First-principles data

Task: estimate the r2SCAN ΔSCF on r2SCAN+rVV10 geometries result for a surface Hf atom (bonded to 4 O and 2 F, and to F of the adsorbate; 1.1 Å below the adsorbate-free surface's top heavy atom) beside intact adsorbed CHF3 on fluorinated monoclinic HfO2(001), with 7.6 bridging F per nm² (coverage 0.95 per nm²) (remark: its lab check passed, but had no case like this; one of several forms of this termination; the surface is metastable, as it has a lower form; its calibration, in a metal, may not carry over; less sure for a transition metal in a compound).
Answer: core-level Hf 4f7/2 binding energy (from the vacuum level of the adsorbate-free surface, calibrated to one measured line) 22.79 eV